Relaxed structures from a DFT study of these cases:
- an O vacancy with added H near the interface of amorphous Al2O3 on amorphous SiO2
- an O vacancy near the interface of amorphous Al2O3 on amorphous SiO2

They can include metastable forms and reference structures, such as a clean host or a free molecule. Learned potentials proposed many of the starting structures, and made any amorphous part.

A periodic cell (Al52HO147Si35, charge +3), relaxed in r2SCAN:
235
Lattice="11 0 0 0 11 0 0 0 24.3453" pbc="T T T"
Al 2.571 2.913 0.03
Al 2.425 8.537 0.025
Al 5.432 1.056 0.082
O 2.953 6.42 0.2
O 1.095 1.993 0.288
Si 7.186 7.55 0.252
O 4.154 2.207 0.43
Si 8.951 5.292 0.377
O 4.23 8.802 0.39
Al 6.035 4.94 0.528
O 2.402 10.41 0.579
Al 0.866 0.278 0.729
Al 10.603 2.918 0.72
O 9.565 1.602 1.023
O 7.69 4.452 1.092
O 6.105 6.665 1.164
Al 9.938 7.854 1.217
O 8.173 8.397 1.286
Al 3.857 10.15 1.572
O 5.204 0.291 1.738
O 2.692 3.681 1.685
O 9.519 6.134 1.703
O 1.917 8.126 1.7
Al 2.477 6.468 1.903
O 5.483 4.141 2.01
Al 4.225 2.963 2.099
Al 8.553 1.303 2.331
O 10.987 3.629 2.33
O 0.653 10.965 2.521
O 10.586 8.52 2.666
O 1.256 5.638 2.849
O 7.574 10.911 2.775
Al 7.105 4.226 2.871
Al 10.451 5.237 2.893
Al 5.514 6.931 2.887
Al 7.529 9.162 2.863
Al 1.301 9.295 2.9
O 5.911 8.591 3.039
Al 1.621 3.807 3.065
O 7.203 2.354 3.172
O 3.781 6.545 3.19
O 3.132 9.97 3.167
Al 5.981 0.921 3.258
O 4.424 2.044 3.601
O 8.777 4.292 3.637
O 9.612 1.619 3.748
Al 0.264 1.085 3.814
O 6.488 5.731 3.808
O 1.526 2.241 4.028
O 8.486 8.49 4.198
O 2.87 4.15 4.313
O 10.259 6.18 4.4
Al 10.277 7.979 4.395
O 0.981 8.724 4.599
Al 8.542 2.711 4.73
Al 3.234 5.77 4.749
Al 3.945 10.357 4.673
O 5.629 0.019 4.763
Al 3.123 2.416 4.954
Al 9.067 5.145 5.197
O 0.071 0.237 5.423
O 2.937 0.558 5.51
O 3.634 8.803 5.53
O 7.29 3.844 5.619
Al 6.369 5.709 5.667
O 8.149 1.315 5.812
O 4.593 5.492 5.819
O 9.829 3.683 5.916
Al 7.958 8.089 5.853
O 2.087 6.554 6.032
Al 1.973 8.324 5.952
Al 9.445 0.181 6.111
O 8.077 6.246 6.087
O 6.191 7.584 6.086
O 9.879 8.023 6.244
Al 6.544 0.267 6.341
Al 1.535 0.139 6.477
O 8.115 9.931 6.463
O 3.332 3.048 6.668
Al 4.838 8.459 6.746
O 5.671 9.935 7.134
Al 6.967 3.099 7.212
Al 4.21 4.508 7.322
O 1.652 9.521 7.294
O 6.186 1.592 7.413
Al 10.454 3.88 7.536
O 1.367 1.363 7.695
O 1.163 4.194 7.673
O 5.901 4.446 7.68
Al 1.778 5.857 7.721
Al 9.905 7.173 7.772
O 9.936 0.053 7.858
O 9.568 5.396 8.114
Al 8.626 9.948 8.21
Al 2.392 2.805 8.282
H 8.636 5.18 8.302
O 3.402 5.808 8.304
O 3.987 8.672 8.347
O 0.55 6.978 8.391
O 8.776 8.236 8.624
O 9.992 2.626 8.653
Al 0 1.212 8.811
O 7.598 3.432 8.93
Al 5.516 9.624 8.888
Al 2.446 9.31 8.96
O 3.926 3.562 9.063
O 7.244 10.378 9.156
Al 5.822 3.793 9.454
O 4.912 0.093 9.61
O 1.527 2.449 9.919
O 6.102 8.271 9.931
O 2.424 10.725 10.004
Al 8.844 2.938 10.066
Al 6.523 0.712 10.24
Al 3.583 5.159 10.182
O 1.637 5.284 10.185
Al 0.744 6.792 10.245
O 1.935 8.128 10.246
Al 7.846 8.464 10.187
O 10.905 0.415 10.397
O 5.529 5.229 10.37
O 8.404 1.223 10.564
O 5.979 2.427 10.748
O 8.944 9.656 10.891
Al 1.633 1.011 11.041
O 10.173 3.772 11.001
O 7.856 6.87 10.982
O 3.952 6.741 11.124
Al 4.055 10.701 11.116
Si 9.485 0.108 11.218
Al 5.837 6.879 11.152
O 10.358 7.116 11.164
Al 1.217 3.797 11.276
O 3.129 3.943 11.624
Si 2.918 7.879 11.619
O 5.869 10.908 11.746
O 7.905 3.66 11.762
O 3.681 9.214 11.918
O 3.152 0.883 12.092
Si 9.071 6.937 12.114
O 0.842 2.027 12.344
Si 6.492 2.955 12.262
Si 9.42 4.105 12.444
O 1.869 7.206 12.633
O 9.795 0.461 12.745
O 0.764 4.76 12.707
O 6.105 7.641 12.744
O 5.396 3.921 12.953
O 9.148 5.572 12.965
Si 3.751 3.958 13.144
O 6.889 1.699 13.204
O 8.671 8.075 13.175
Si 6.203 0.208 13.322
Si 10.632 1.702 13.423
O 9.693 3.007 13.556
Si 1.595 5.855 13.556
Si 3.372 1.043 13.742
Si 7.148 8.333 13.766
O 3.09 5.237 13.897
O 7.053 9.985 13.872
O 3.349 2.634 13.992
O 4.802 0.391 14.088
O 2.265 0.202 14.519
O 0.688 6.347 14.767
O 0.016 1.333 14.913
O 7.045 7.781 15.262
Si 1.16 0.489 15.683
Si 0.017 6.467 16.232
O 0.557 10.142 16.258
O 9.837 5.378 16.464
O 10.357 7.925 16.486
O 1.827 1.359 16.826
Si 6.901 7.859 16.873
O 5.422 7.328 17.242
O 1.213 6.247 17.272
Si 10.755 9.242 17.336
O 7.148 9.425 17.334
O 7.83 6.716 17.541
O 8.178 1.198 17.629
O 1.777 3.735 17.728
Si 8.868 5.506 17.776
O 3.2 8.321 17.949
O 8.214 4.012 18.005
O 9.521 10.021 17.996
Si 8.024 10.598 18.099
Si 1.915 2.208 18.179
Si 1.932 5.236 18.287
O 3.484 5.699 18.315
Si 4.254 7.137 18.306
Si 8.04 2.516 18.632
O 0.688 8.87 18.589
O 3.358 1.963 18.874
O 9.786 6.064 19.001
Si 2.213 8.977 19.043
O 0.803 1.687 19.268
O 6.567 2.275 19.3
O 2.628 10.502 19.279
O 7.373 10.764 19.595
O 1.171 5.249 19.725
O 4.785 7.319 19.849
Si 3.39 0.75 19.947
O 9.103 2.403 19.885
Si 6.393 0.925 20.2
O 4.893 0.353 20.261
Si 10.72 5.728 20.281
O 2.386 8.131 20.408
Si 0.874 1.359 20.872
O 9.796 4.681 21.089
Si 3.733 7.543 21.059
O 2.467 1.207 21.236
Si 9.647 3.114 21.243
O 0.094 0.054 21.422
O 0.039 6.815 21.407
O 0.127 2.567 21.643
O 6.679 1.317 21.73
O 3.407 6.218 21.9
O 4.351 8.621 22.099
O 9.915 8.924 22.197
O 8.643 2.836 22.491
Si 0.046 7.838 22.623
Si 10.153 10.456 22.606
O 8.745 0.211 22.766
Si 7.806 1.506 22.852
O 1.525 8.403 22.945
O 2.49 4.147 23.232
Si 3.45 5.426 23.285
Si 5.083 9.228 23.354
O 5.075 10.799 23.354
O 4.979 4.956 23.579
O 6.542 8.546 23.559
O 8.028 6.357 23.871
O 10.554 7.283 24.085
O 10.798 10.392 24.097
O 10.071 4.327 24.198
O 7.017 1.69 24.272

A periodic cell (Al52HO147Si35, charge +3), relaxed in r2SCAN:
235
Lattice="11 0 0 0 11 0 0 0 24.3453" pbc="T T T"
Al 5.379 1.04 0.112
Al 2.522 2.926 0.087
Al 2.423 8.463 0.05
O 2.913 6.388 0.213
Si 7.169 7.485 0.246
O 1.072 1.977 0.356
Si 8.938 5.226 0.407
O 4.231 8.748 0.408
O 4.086 2.179 0.467
Al 6.017 4.847 0.539
O 2.407 10.348 0.594
Al 0.894 0.242 0.738
Al 10.555 2.876 0.764
O 9.449 1.605 0.971
O 7.675 4.396 1.12
O 6.069 6.595 1.128
Al 9.895 7.768 1.252
O 8.134 8.325 1.306
Al 3.856 10.102 1.596
O 2.665 3.703 1.744
O 9.505 6.06 1.733
O 1.887 8.064 1.717
O 5.161 0.287 1.774
Al 2.383 6.38 1.92
O 5.471 4.071 2.029
Al 4.188 2.924 2.138
Al 8.497 1.264 2.313
O 10.924 3.583 2.372
O 0.639 10.905 2.518
O 10.539 8.474 2.671
O 7.506 10.874 2.731
Al 5.434 6.887 2.805
Al 7.108 4.167 2.915
O 1.179 5.589 2.928
Al 7.476 9.135 2.858
Al 1.271 9.243 2.895
Al 10.317 5.15 3.029
O 5.859 8.538 3.011
Al 1.548 3.759 3.118
O 7.172 2.311 3.199
O 3.72 6.482 3.18
O 3.122 9.939 3.185
Al 5.977 0.896 3.308
O 4.392 2.014 3.647
O 9.598 1.498 3.672
O 8.731 4.268 3.733
Al 0.237 0.999 3.841
O 6.387 5.708 3.779
O 1.525 2.145 4.007
O 8.443 8.583 4.239
O 2.782 4.101 4.404
Al 10.223 7.937 4.387
O 10.17 6.152 4.491
O 0.948 8.679 4.579
Al 3.178 5.733 4.747
Al 3.936 10.377 4.68
Al 8.721 2.573 4.8
O 5.637 0.031 4.857
Al 3.092 2.366 4.974
O 0.008 0.152 5.473
O 2.9 0.532 5.536
Al 9.081 5.029 5.487
Al 6.239 6.01 5.55
O 3.579 8.833 5.541
O 10.178 3.357 5.636
O 8.181 1.056 5.772
O 4.57 5.493 5.825
O 7.711 3.666 5.879
Al 7.923 8.129 5.887
Al 1.933 8.304 5.923
O 7.921 6.308 5.955
O 2.074 6.543 6.032
O 6.093 7.757 6.084
O 9.869 8.121 6.219
Al 9.407 10.87 6.222
Al 1.494 0.111 6.478
Al 6.661 0.218 6.489
O 3.417 2.94 6.701
O 8.017 9.777 6.741
Al 4.756 8.602 6.782
O 9.846 5.309 7.216
O 5.484 10.12 7.231
Al 10.659 3.76 7.251
Al 4.226 4.46 7.313
O 1.587 9.483 7.282
Al 7.192 3.128 7.434
Al 10 7.001 7.547
O 1.334 1.338 7.708
O 1.317 4.136 7.66
O 5.883 4.263 7.673
Al 1.809 5.828 7.703
O 6.658 1.484 7.903
O 9.905 10.859 7.969
Al 2.43 2.781 8.303
O 3.439 5.813 8.299
O 0.58 6.958 8.374
O 3.915 8.71 8.381
O 10.017 2.679 8.514
O 8.849 7.891 8.609
Al 8.673 9.702 8.607
Al 10.881 1.169 8.694
Al 2.337 9.27 8.924
Al 5.413 9.68 8.96
O 3.935 3.583 9.107
O 7.662 3.696 9.069
O 7.144 10.264 9.211
Al 5.85 3.87 9.469
H 8.497 7.47 9.464
O 4.93 0.14 9.847
Al 6.616 0.908 9.859
O 1.575 2.539 9.928
O 2.317 10.73 9.928
Al 8.97 3.09 9.982
O 5.862 8.403 10.089
Al 3.581 5.18 10.164
O 1.668 5.33 10.193
Al 0.743 6.807 10.18
O 8.471 1.359 10.33
O 5.535 5.326 10.332
O 1.935 8.127 10.277
O 10.898 0.525 10.351
O 9.001 9.757 10.621
O 6.021 2.483 10.74
O 7.839 7.21 10.912
Al 1.527 1.112 10.978
O 10.227 3.896 10.972
Al 3.752 10.7 11.026
Si 9.443 0.246 11.092
Al 5.804 6.939 11.086
O 10.388 7.197 11.105
Al 7.21 9.118 11.066
O 3.956 6.742 11.241
Al 1.241 3.857 11.264
O 3.142 3.986 11.635
Si 2.896 7.889 11.66
O 6.728 10.78 11.658
O 7.97 3.732 11.788
O 3.636 9.254 11.932
O 3.001 0.918 12.023
Si 9.083 7.107 12.013
Si 6.55 3.04 12.232
O 0.788 2.11 12.307
Si 9.477 4.237 12.435
O 9.662 0.604 12.633
O 6.301 8.135 12.581
O 0.74 4.82 12.695
O 1.881 7.252 12.72
O 5.45 4.04 12.895
O 9.11 5.73 12.86
Si 3.808 3.988 13.126
O 8.759 8.281 13.107
Si 6.437 0.253 13.209
O 6.894 1.812 13.226
Si 10.583 1.774 13.37
O 4.863 0.273 13.573
Si 3.438 1.031 13.628
O 9.739 3.137 13.57
Si 1.599 5.867 13.583
O 3.529 2.605 13.934
O 3.081 5.208 13.92
Si 7.291 8.529 13.852
O 7.18 10.149 14.11
O 2.418 0.238 14.557
O 0.033 1.226 14.78
O 0.691 6.324 14.799
O 7.074 7.765 15.224
Si 1.204 0.491 15.629
O 0.643 10.127 16.22
Si 0.014 6.482 16.255
O 9.838 5.39 16.477
O 10.353 7.951 16.451
O 1.737 1.44 16.771
Si 6.912 7.865 16.865
O 5.426 7.353 17.227
O 1.202 6.292 17.305
Si 10.784 9.265 17.296
O 7.181 9.432 17.276
O 7.833 6.723 17.526
O 8.172 1.226 17.589
O 1.753 3.774 17.728
Si 8.867 5.511 17.788
O 3.204 8.33 17.945
O 9.548 10.078 17.913
O 8.194 4.028 17.996
Si 8.04 10.624 18.05
Si 1.871 2.238 18.154
Si 1.926 5.264 18.303
O 3.485 5.712 18.3
Si 4.257 7.148 18.305
Si 8.024 2.527 18.617
O 0.679 8.864 18.565
O 3.322 1.958 18.817
O 9.778 6.074 19.011
Si 2.202 8.972 19.037
O 0.767 1.711 19.242
O 2.591 10.506 19.245
O 6.549 2.271 19.268
O 7.364 10.762 19.533
O 1.17 5.275 19.741
Si 3.361 0.754 19.904
O 9.085 2.41 19.864
O 4.779 7.315 19.851
O 4.869 0.348 20.191
Si 6.374 0.912 20.157
Si 10.711 5.737 20.299
O 2.382 8.126 20.401
Si 0.841 1.356 20.844
O 9.788 4.675 21.082
Si 3.724 7.532 21.069
O 2.44 1.212 21.19
Si 9.616 3.11 21.238
O 0.056 0.041 21.356
O 0.014 6.822 21.425
O 0.089 2.546 21.638
O 6.654 1.274 21.687
O 3.405 6.205 21.913
O 4.343 8.612 22.102
O 9.904 8.931 22.213
O 8.576 2.845 22.454
Si 10.138 10.476 22.583
O 8.726 0.226 22.744
Si 0.028 7.842 22.651
Si 7.758 1.504 22.83
O 1.52 8.377 22.962
O 2.451 4.129 23.251
Si 3.426 5.398 23.297
Si 5.078 9.19 23.373
O 5.074 10.761 23.391
O 4.945 4.902 23.598
O 6.532 8.488 23.552
O 8.033 6.297 23.885
O 10.82 10.454 24.045
O 10.536 7.282 24.106
O 6.935 1.717 24.222
O 10.059 4.277 24.202

A periodic cell (Al52HO147Si35, charge +3), relaxed in r2SCAN:
235
Lattice="11 0 0 0 11 0 0 0 24.3453" pbc="T T T"
Al 5.394 1.105 0.096
Al 2.498 2.954 0.076
Al 2.447 8.515 0.056
O 2.95 6.44 0.234
Si 7.178 7.515 0.222
O 1.046 2.011 0.376
O 4.065 2.204 0.437
Si 8.971 5.287 0.41
O 4.253 8.812 0.419
Al 6.042 4.879 0.509
O 2.421 10.408 0.608
Al 0.899 0.276 0.765
Al 10.55 2.898 0.849
O 7.702 4.444 1.111
O 6.086 6.629 1.121
O 9.491 1.614 1.205
Al 9.915 7.828 1.25
O 8.145 8.386 1.262
Al 3.879 10.159 1.605
O 2.659 3.71 1.742
O 1.938 8.131 1.737
O 5.177 0.368 1.778
O 9.495 6.124 1.757
Al 2.419 6.449 1.934
O 5.5 4.062 1.985
Al 4.188 2.949 2.104
Al 8.501 1.263 2.497
O 10.909 3.578 2.477
O 0.642 10.971 2.551
O 10.591 8.522 2.666
O 1.176 5.624 2.841
Al 5.452 6.938 2.813
Al 7.468 9.16 2.812
O 7.469 10.911 2.835
Al 7.119 4.25 2.865
Al 1.304 9.299 2.922
Al 10.351 5.215 3.018
O 5.841 8.606 2.965
Al 1.574 3.828 3.125
O 3.746 6.516 3.214
O 3.139 10.01 3.193
Al 5.925 0.969 3.338
O 7.202 2.382 3.292
O 4.388 2.079 3.642
O 8.746 4.352 3.735
O 6.42 5.735 3.72
Al 0.252 1.072 3.86
O 9.492 1.398 4.02
O 1.512 2.23 4.042
O 8.464 8.522 4.111
O 2.796 4.167 4.407
Al 10.261 7.992 4.393
O 10.285 6.188 4.508
O 0.983 8.711 4.602
Al 3.921 10.394 4.714
Al 8.514 2.829 4.781
Al 3.272 5.764 4.807
O 5.594 0.126 4.897
Al 3.079 2.408 4.985
O 0.082 0.223 5.452
O 2.901 0.564 5.545
Al 9.19 5.18 5.54
Al 6.401 5.789 5.525
O 3.593 8.836 5.529
Al 7.904 8.174 5.747
O 9.933 3.462 5.807
O 7.371 3.987 5.789
O 4.671 5.425 5.852
O 8.009 6.4 5.922
Al 9.379 0.388 5.972
O 7.958 1.552 6.014
O 6.113 7.666 5.951
Al 1.953 8.319 5.965
O 2.138 6.558 6.074
O 9.839 8.178 6.198
O 8.054 10.059 6.347
Al 1.508 0.114 6.508
Al 6.545 0.254 6.509
O 3.363 2.958 6.701
Al 4.792 8.468 6.723
O 5.624 9.924 7.175
Al 7.136 2.963 7.265
Al 4.218 4.427 7.309
O 9.792 5.426 7.341
O 1.634 9.503 7.318
Al 10.55 3.841 7.412
Al 9.964 7.157 7.629
O 1.342 1.338 7.722
O 1.246 4.144 7.672
O 9.86 0.122 7.76
O 5.821 4.012 7.779
Al 1.788 5.833 7.758
O 6.582 1.419 8.005
Al 8.671 9.879 8.066
Al 2.352 2.766 8.315
O 3.441 5.744 8.296
O 3.956 8.591 8.33
O 0.571 6.998 8.405
O 10.029 2.675 8.628
O 8.838 8.185 8.557
Al 10.931 1.183 8.768
H 7.815 4.699 8.934
Al 5.493 9.485 8.912
O 7.821 3.731 8.957
Al 2.443 9.291 8.969
O 3.802 3.504 9.143
O 7.293 10.152 9.122
O 4.889 0.003 9.511
Al 5.571 3.655 9.506
Al 6.547 0.726 9.883
O 6.1 8.144 9.895
O 1.513 2.446 9.954
O 2.427 10.715 9.993
Al 8.965 2.946 10.109
Al 7.854 8.47 10.1
Al 3.546 5.178 10.178
O 1.64 5.301 10.175
Al 0.75 6.819 10.235
O 10.894 0.383 10.348
O 5.519 5.174 10.319
O 1.957 8.128 10.278
O 8.433 1.212 10.382
O 6.056 2.399 10.67
O 7.895 6.859 10.936
O 8.956 9.611 10.898
Al 1.624 0.986 11.024
O 10.265 3.772 11.034
Si 9.452 0.087 11.142
O 3.971 6.719 11.117
Al 5.864 6.812 11.131
Al 4.099 10.713 11.076
O 10.397 7.1 11.199
Al 1.249 3.794 11.281
O 3.145 3.955 11.628
Si 2.963 7.877 11.631
O 5.923 10.94 11.59
O 8.002 3.595 11.738
O 3.749 9.212 11.878
O 3.168 0.882 12.053
Si 9.079 6.928 12.099
Si 6.564 2.908 12.207
O 0.847 1.955 12.365
Si 9.505 4.098 12.483
O 9.695 0.512 12.66
O 0.808 4.755 12.725
O 1.943 7.213 12.679
O 6.119 7.547 12.728
O 5.454 3.881 12.874
O 9.148 5.557 12.954
O 6.941 1.658 13.145
Si 3.809 3.945 13.128
Si 6.236 0.171 13.178
O 8.674 8.033 13.185
Si 10.613 1.644 13.408
O 9.761 3.007 13.602
Si 1.657 5.847 13.573
Si 3.414 1.03 13.7
Si 7.14 8.293 13.735
O 7.05 9.939 13.755
O 3.155 5.217 13.899
O 4.844 0.349 13.969
O 3.422 2.619 13.971
O 2.324 0.22 14.533
O 0.747 6.327 14.787
O 10.96 1.142 14.866
O 6.997 7.797 15.248
Si 1.186 0.466 15.672
Si 0.051 6.478 16.237
O 0.705 10.104 16.327
O 9.868 5.392 16.466
O 10.387 7.941 16.464
O 1.747 1.459 16.771
Si 6.904 7.885 16.861
O 1.232 6.281 17.298
O 5.436 7.362 17.291
Si 10.788 9.239 17.341
O 7.175 9.453 17.298
O 7.854 6.746 17.507
O 8.201 1.232 17.606
O 1.743 3.774 17.785
Si 8.878 5.53 17.762
O 9.55 10.062 17.939
O 8.205 4.044 17.977
O 3.186 8.317 17.982
Si 8.048 10.628 18.061
Si 1.869 2.23 18.168
Si 1.938 5.273 18.325
O 3.499 5.71 18.35
Si 4.261 7.154 18.343
Si 8.038 2.549 18.607
O 0.655 8.834 18.633
O 3.321 1.956 18.835
O 9.779 6.075 19.006
Si 2.187 8.969 19.065
O 0.768 1.677 19.254
O 6.558 2.29 19.256
O 2.594 10.502 19.264
O 7.376 10.784 19.551
O 1.181 5.328 19.764
Si 3.365 0.752 19.918
O 9.091 2.46 19.87
O 4.777 7.346 19.892
O 4.878 0.368 20.215
Si 6.382 0.937 20.15
Si 10.714 5.781 20.296
O 2.368 8.151 20.445
Si 0.845 1.355 20.86
O 9.821 4.718 21.116
Si 3.716 7.568 21.093
O 2.443 1.205 21.21
Si 9.64 3.151 21.236
O 0.055 0.06 21.427
O 10.988 6.894 21.409
O 0.108 2.57 21.632
O 6.673 1.324 21.678
O 3.401 6.243 21.94
O 4.301 8.664 22.136
O 9.865 8.963 22.294
O 8.61 2.891 22.467
Si 10.123 10.507 22.645
Si 0.007 7.866 22.668
O 8.726 0.286 22.82
Si 7.76 1.567 22.826
O 1.487 8.418 23.008
O 2.43 4.184 23.274
Si 3.428 5.434 23.314
Si 5.092 9.234 23.373
O 5.13 10.803 23.397
O 6.532 8.5 23.518
O 4.945 4.92 23.593
O 8.04 6.32 23.871
O 10.523 7.253 24.114
O 10.791 10.474 24.121
O 6.938 1.813 24.216
O 10.088 4.293 24.275

A periodic cell (Al52HO147Si35, charge -1), relaxed in r2SCAN:
235
Lattice="11 0 0 0 11 0 0 0 24.3453" pbc="T T T"
Al 2.209 8.827 0.139
Al 5.462 1.021 0.179
Al 2.522 2.812 0.21
O 0.978 2.007 0.348
Si 7.091 7.402 0.315
O 4.038 9.008 0.367
Si 8.863 5.189 0.477
O 3.231 6.011 0.484
O 4.093 2.06 0.556
Al 5.976 4.851 0.706
Al 10.617 2.975 0.946
O 1.758 10.295 0.914
Al 0.35 0.392 0.954
Al 9.913 7.777 1.143
O 8.166 8.371 1.122
O 7.655 4.369 1.234
O 9.705 1.553 1.361
O 6.148 6.545 1.357
O 1.902 7.948 1.643
O 9.554 6.085 1.704
O 5.362 0.252 1.8
O 2.595 3.455 1.91
Al 2.61 6.425 2.048
Al 4.516 9.709 1.997
O 5.407 3.978 2.081
Al 4.17 2.804 2.251
O 0.005 3.76 2.5
O 10.565 8.612 2.47
O 5.878 8.684 2.557
Al 8.604 1.347 2.678
Al 7.604 9.191 2.655
Al 1.368 9.411 2.656
O 0.47 0.041 2.752
O 7.69 10.883 2.883
Al 7.044 4.1 3.047
O 7.133 2.293 3.08
Al 10.125 5.152 3.126
O 3.212 9.889 3.159
O 1.577 5.63 3.273
O 3.838 6.691 3.325
Al 5.571 7.01 3.288
Al 5.991 0.933 3.412
Al 1.63 3.798 3.363
O 4.426 1.946 3.771
O 8.648 4.419 3.803
O 8.457 8.269 3.876
O 6.238 5.455 3.963
O 9.588 1.536 4.121
Al 0.272 0.99 4.158
Al 10.326 8.01 4.209
O 1.533 2.2 4.286
O 1.047 8.649 4.343
O 10.204 6.253 4.464
O 5.528 10.627 4.527
O 3.016 4.097 4.572
Al 2.945 5.864 4.744
Al 3.833 10.227 4.788
O 5.925 7.733 5.037
Al 3.165 2.381 5.17
Al 7.652 8.097 5.43
Al 9.067 5.129 5.512
Al 9.18 2.365 5.608
O 3.465 8.731 5.645
O 0.22 10.886 5.561
O 3.011 0.536 5.707
O 10.47 3.603 5.677
Al 6.065 5.877 5.736
O 6.702 1.51 5.857
O 7.827 6.392 5.923
Al 1.759 8.354 5.898
O 7.987 9.814 5.941
O 4.243 6.074 6.047
Al 6.535 10.811 6.024
O 1.737 6.595 6.054
O 10.07 8.399 6.111
O 8.176 3.64 6.303
Al 9.666 10.281 6.446
Al 1.584 0.099 6.654
O 5.797 4.359 6.743
Al 4.765 8.081 6.748
O 9.384 1.092 6.796
Al 6.734 2.876 6.927
O 3.301 3.034 6.979
O 5.55 9.76 6.955
O 9.844 5.604 7.155
Al 10.442 3.988 7.392
O 1.607 9.466 7.364
Al 4.195 4.654 7.479
Al 9.885 7.302 7.539
Al 1.546 5.942 7.696
O 1.068 1.341 7.756
O 1.106 4.253 7.8
Al 2.017 2.79 8.231
O 9.881 10.236 8.236
Al 10.324 1.071 8.386
O 3.13 5.849 8.381
O 8.465 7.888 8.428
O 3.991 8.741 8.434
O 0.397 7.089 8.509
Al 6.708 7.16 8.466
O 6.541 2.456 8.596
O 9.956 2.844 8.633
Al 5.519 9.803 8.738
O 7.155 10.705 8.833
Al 2.442 9.306 8.971
O 4.537 4.137 9.222
Al 8.459 9.568 9.172
O 4.845 0.301 9.428
Al 6.321 4.014 9.626
O 6.343 5.891 9.689
O 6.302 8.448 9.729
Al 6.503 1.13 9.886
O 2.36 10.768 9.944
O 1.809 2.695 9.99
Al 8.871 3.364 9.972
Al 3.432 5.221 10.147
O 10.807 0.773 10.208
Al 0.716 6.923 10.269
O 2.045 8.102 10.28
O 1.566 5.397 10.363
O 8.366 1.553 10.452
H 8.137 5.976 10.646
Al 1.544 1.128 10.827
O 8.922 9.954 10.808
O 6.076 2.825 11.032
O 4.211 6.699 11.001
Al 6.077 7.204 11.029
Al 4.073 10.851 10.952
Si 9.425 0.439 11.074
O 10.152 3.935 11.222
O 7.99 6.744 11.243
O 10.49 7.421 11.328
Al 1.248 3.89 11.399
Si 3.163 7.876 11.516
O 5.869 0.217 11.566
O 3.224 4.13 11.71
O 3.921 9.249 11.655
O 3.072 0.908 11.99
O 0.871 2.127 12.299
Si 9.248 7.132 12.278
O 7.867 4.068 12.483
O 9.711 0.736 12.626
Si 6.552 3.158 12.552
Si 9.464 4.297 12.696
O 2.253 7.28 12.705
O 6.141 7.823 12.671
O 0.96 4.855 12.868
Si 6.183 0.359 13.154
Si 3.772 4.037 13.247
O 9.525 5.824 13.181
O 5.393 4.043 13.265
O 8.689 8.262 13.258
O 6.906 1.8 13.363
Si 10.658 1.82 13.375
Si 3.331 1.075 13.605
Si 1.796 5.986 13.62
Si 7.133 8.524 13.712
O 9.923 3.197 13.766
O 7.015 10.146 13.775
O 4.767 0.439 13.933
O 3.268 2.651 13.949
O 3.193 5.283 14.119
O 2.301 0.186 14.463
O 10.984 1.18 14.805
O 0.877 6.614 14.784
O 6.909 7.955 15.216
Si 1.188 0.485 15.593
Si 0.134 6.571 16.2
O 0.697 10.167 16.346
O 9.977 5.442 16.384
O 10.408 7.988 16.516
O 1.793 1.478 16.681
Si 6.925 7.928 16.824
O 1.286 6.309 17.288
O 7.232 9.475 17.324
O 7.918 6.762 17.355
O 5.514 7.364 17.39
Si 10.829 9.286 17.376
O 8.274 1.248 17.541
Si 8.95 5.563 17.648
O 1.792 3.775 17.73
O 8.274 4.072 17.841
O 3.263 8.296 18.038
O 9.595 10.085 18.022
Si 1.897 2.22 18.084
Si 8.095 10.669 18.061
Si 1.962 5.266 18.297
O 3.531 5.684 18.351
Si 4.316 7.117 18.414
Si 8.08 2.59 18.502
O 0.715 8.835 18.64
O 3.338 1.906 18.751
O 9.801 6.101 18.931
O 6.567 2.35 19.08
Si 2.236 8.909 19.119
O 0.796 1.659 19.159
O 2.632 10.437 19.349
O 7.401 10.889 19.528
O 1.161 5.277 19.712
O 9.095 2.521 19.786
Si 3.378 0.75 19.886
O 4.788 7.23 19.979
O 4.909 0.408 20.127
Si 6.379 1.054 20.064
Si 10.709 5.791 20.247
O 2.385 8.006 20.446
Si 0.859 1.427 20.79
O 2.452 1.255 21.146
O 9.747 4.772 21.051
Si 9.654 3.19 21.171
Si 3.724 7.488 21.193
O 0.04 6.902 21.333
O -0.001 0.196 21.365
O 0.181 2.723 21.46
O 6.594 1.588 21.551
O 3.462 6.219 22.133
O 4.276 8.733 22.067
O 9.944 9.006 22.075
O 8.702 2.807 22.41
O 8.528 0.198 22.471
Si 10.009 10.552 22.507
Si 0.038 7.913 22.578
Si 7.705 1.566 22.713
O 1.518 8.454 22.964
O 2.648 3.971 23.31
O 5.294 10.785 23.342
Si 3.608 5.254 23.439
Si 5.015 9.239 23.374
O 5.178 4.827 23.561
O 6.317 8.303 23.612
O 7.981 6.241 23.922
O 10.493 7.303 23.971
O 10.499 10.6 24.018
O 6.981 1.756 24.138
O 9.976 4.218 24.278
